We ran r²SCAN on Zn2Al3Sb3Te2 (space group C2) and found that its shear modulus G is 28 GPa and its elastic modulus is 72 GPa.

We ran r²SCAN on AgCuCdGaS4 (space group I-4) and found that its shear modulus G is 18 GPa and its elastic modulus is 49 GPa.

We ran r²SCAN on triclinic copper molybdenum oxide Cu4Mo5O17 (space group P-1) and found that its shear modulus G is 33 GPa and its elastic modulus is 88 GPa.

When UFe4P12 (space group Im-3) is calculated with r²SCAN, the shear modulus G is 132 GPa and the elastic modulus is 314 GPa.

When monoclinic strontium tantalum oxide Sr3Ta2O8 (space group C2/c) is calculated with r²SCAN, the shear modulus G is 39 GPa and the elastic modulus is 103 GPa.

We ran r2SCAN+rVV10 on monoclinic potassium strontium chromium phosphide KSr2Cr4P4 (space group C2/m) and found that its shear modulus G is 18 GPa and its elastic modulus is 45 GPa.

When cubic indium aluminum arsenide In3AlAs4 (space group P-43m) is calculated with r2SCAN+rVV10, the shear modulus G is 32 GPa and the elastic modulus is 82 GPa.

When trigonal sodium aluminum tantalum nitride NaAl2TaN4 (space group P-3m1) is calculated with r2SCAN+rVV10, the shear modulus G is 110 GPa and the elastic modulus is 270 GPa.

When triclinic magnesium cobalt indium boride Mg3Co8InB8 (space group P-1) is calculated with r²SCAN, the shear modulus G is 68 GPa and the elastic modulus is 175 GPa.

We ran r²SCAN on orthorhombic Na2CuBeAl3Si2 (space group Imm2) and found that its shear modulus G is 38 GPa and its elastic modulus is 92 GPa.

We ran r2SCAN+rVV10 on monoclinic Bi2ZnTiMoO9 (space group Cm) and found that its shear modulus G is 45 GPa and its elastic modulus is 117 GPa.

We ran r²SCAN on cubic iron gallium boride Fe20Ga3B6 (space group Fm-3m) and found that its shear modulus G is 81 GPa and its elastic modulus is 210 GPa.

When tetragonal Ba4La2Cu5TiO14 (space group P4/mmm) is calculated with r²SCAN, the shear modulus G is 55 GPa and the elastic modulus is 141 GPa.

We ran DFT-LDA on tetragonal scandium copper silicide ScCu2Si2 (space group I4/mmm) and found that its shear modulus G is 77 GPa and its elastic modulus is 195 GPa.

When monoclinic Ti3CO (space group C2/c) is calculated with r²SCAN, the shear modulus G is 101 GPa and the elastic modulus is 257 GPa.

We ran r2SCAN+rVV10 on trigonal LiTlBaMg(PO4)2(SO4) (space group P-3) and found that its shear modulus G is 30 GPa and its elastic modulus is 80 GPa.